Computed values

LiCuAl2 (Cmmm); r2SCAN meta-GGA; width of the hyperbolic range of photon energy: 0.00 eV; chroma C*: 2; lightness L*: 84; redness a*: 1; yellowness b*: -2; least plasma energy over polarisations: 2.51 eV